DFT results

Q: What does r²SCAN+rVV10 give for Na on Mg's site in Mg3CdTe4 (P-43m) (an ordered alloy)?
A: The nearest-neighbor Na-Te distance (charge state 0) is 2.93 Å and the displacement of Na from the lattice site in charge state 0 is 0.12 Å.